Calculated properties

At the HISS+SOC level, InGaWO6(100) surface in #113 (4.7 Å thin film) shows a CBM depth below vacuum of 4.8 eV.

At the r2SCAN+SOC level, Sc2SiTe(10-10) surface in #166 (6.8 Å thin film) shows a N(E) within ~0.2 eV of EF of 0.768 states/eV per atom.

At the DFT (r2SCAN) level, the Cd_Mg defect (site 3 of 3) in Mg2Pt3Al in #65 (on 1 of 12 sublattice sites) shows a N(E) within ~0.4 eV of EF of 0.223 states/eV per atom.

At the r2SCAN+D3(BJ)-ATM level, the B_Ga defect (site 1 of 7) in Ga7P3Sb4 in #8 (on 1 of 21 sublattice sites) (remark: doubtful: it includes the strain energy of another functional's geometry) shows a substitution energy E_sub of 1.1 eV.

According to optPBE-vdW, the neutral V_N defect (next to 1 Ti) in Ba2ZrTiN4 in #99 (32-atom simulation cell) has a calculated largest energy gap near the Fermi level of 0.481 eV and a calculated HOMO-LUMO gap of 0.000 eV.

At the DFT (r2SCAN) level, the (11-20) surface of Fe3Co5 in P3m1 (4.9 Å film) shows a specific surface energy of 2.2 J m⁻².

According to DFT (r2SCAN), the Ga_Al defect (next to 6 Al, 3 Cu and 3 W) in WMoCu2Al8 in #149 (on 1 of 24 sublattice sites) has a substitution energy E_sub of 0.3 eV.

At the HISS level, NbV5W4 in #123 shows a N(E) within ~0.2 eV of EF of 0.849 states/eV per atom.

At the r2SCAN+D3(BJ) level, the (100) surface of SrRh2SiAs in I4mm (4.1 Å film) shows a calculated electronic band gap of 0.0 eV.

At the DFT (r2SCAN) level, In3AlN3P(010) surface in #8 (3.6 Å thin film) shows a specific surface energy of 1.4 J m⁻².

At the B1WC level, In2Ga2P3As in #38 shows a calculated largest energy gap near the Fermi level of 1.326 eV and a calculated HOMO-LUMO gap of 1.326 eV.

At the HSE12s level, Ca5MnP4 in #8 (remark: not the ground state) shows a total magnetic moment per atom of 0.5 μB per atom.